First-principles data

Calculations on polar orthorhombic (Pca21) Hf0.5Zr0.5O2 with Ge on 6.25% of the cation sites (clamped to the polar phase's (111) plane at 0% biaxial strain, in its own lowest orientation, one quasi-random Hf15Zr15Ge2O64 cell) with r²SCAN+rVV10 yield an effective coordination number of oxygen of 3.2 and a mean bond length at O sites of 2.109 Å.

With r²SCAN+rVV10, we obtain for Mg:Hf0.5Zr0.5O2 in the antipolar Pbca phase, 3.12 cation% Mg, with compensating V_O on 1.56% of O sites (epitaxially strained to the (001) plane of the polar phase at 0% biaxial strain, in its own lowest-energy orientation, single Zr16Hf15MgO63 SQS) an effective coordination number of oxygen of 3.4 and a mean bond length at O sites of 2.139 Å.

Calculations on polar orthorhombic (Pca21) Hf0.5Zr0.5O2 with Ti on 6.25% of the cation sites ((001) film at +2% biaxial strain, one quasi-random Hf15Zr15Ti2O64 cell) with r²SCAN+rVV10 yield an effective coordination number of oxygen of 3.2 and a mean bond length at O sites of 2.131 Å.

Calculations on Ga/F co-substituted tetragonal Hf0.5Zr0.5O2 of space group P42/nmc, with Ga on 6.25% of cation sites and F on 3.12% of anion sites (zero pressure, one Hf15Zr15Ga2O62F2 SQS) with r²SCAN+rVV10 yield an effective coordination number of oxygen of 3.2, a mean bond length at O sites of 2.116 Å, an effective coordination number of fluorine of 2.5 and a mean bond length at F sites of 2.181 Å.

Calculations on ZnO with dual cation substitution by Na (4.17%) and Sc (4.17%) in the layered-hexagonal (h-BN-type) phase, layers held planar (zero pressure, one Zn44Na2Sc2O48 SQS) with r²SCAN+rVV10 yield an effective coordination number of oxygen of 4.4 and a mean bond length at O sites of 2.032 Å.

With r²SCAN+rVV10, we obtain for tetragonal (P42/nmc) Hf0.5Zr0.5O2 with Ce on 9.38% of the cation sites (stress-free, one quasi-random Zr15Hf14Ce3O64 cell) an effective coordination number of oxygen of 3.4 and a mean bond length at O sites of 2.165 Å.

With r²SCAN+rVV10, we obtain for m-phase ZrO2 (P21/c) containing barium at 6.25% and tungsten at 6.25% of all cations (zero pressure, one Zr28Ba2W2O64 SQS) an effective coordination number of oxygen of 3.0 and a mean bond length at O sites of 2.107 Å.

Calculations on monoclinic (P21/c) ZrO2 with La on 6.25% of the cation sites and Ta on 6.25% of the cation sites (clamped to the polar phase's (001) plane at +2% biaxial strain, in its own lowest orientation, one quasi-random Zr28La2Ta2O64 cell) with r²SCAN+rVV10 yield an effective coordination number of oxygen of 3.3 and a mean bond length at O sites of 2.141 Å.